Computed values

Q: What does PET-OMat-S (machine-learned potential) give for Nb2WCrN2 [P4mm]?
A: The bulk modulus B_0 is 285 GPa.

Task: estimate the DFT-PBE result for Nb6BiSb [Pm-3].
Answer: bulk modulus B_0 165 GPa

Task: estimate the SevenNet-l3i5 (machine-learned potential) result for BaSrLiReO6 [F-43m, No. 216].
Answer: bulk modulus B_0 89 GPa

Q: What does PET-MAD-S 1.6 (machine-learned potential) give for W2AlN [P63/mmc, No. 194]?
A: The bulk modulus B_0 is 259 GPa.